First-principles data

crystal & space group & system & method & result \\
\hline
rhombohedral Zr$_{4}$MoN$_{5}$ & R$\bar{3}$m & - & MACE-MPA-0 (machine-learned potential) & single-crystal elastic constant C44 129.0 GPa; Poisson's ratio ν$_{H}$ in the Hill approximation 0.315; isotropic aggregate V$_{P}$ 7.096 km s⁻¹; polycrystalline transverse sound velocity 3.687 km s⁻¹; θ$_{D}$ from the mean sound velocity 537.8 K \\
tetragonal Nb$_{3}$NiZn & I4mm & +0.8% uniaxial strain along [100] & PET-OMAD-S (machine-learned potential) & E$_{strained}$ − E$_{unstrained}$ 0.243 meV/atom; applied uniaxial stress (σ > 0 for tension) 0.576 GPa \\
trigonal Ta$_{4}$WN$_{4}$Cl$_{4}$ & P3m1 & at 4 GPa & rev-vdW-DF2 & mean atomic volume 16.0 A^3/atom \\
cubic AgWO$_{3}$ & Pm$\bar{3}$m & - & WC & N(E) within ~0.2 eV of E$_{F}$ 0.225 states/eV per atom \\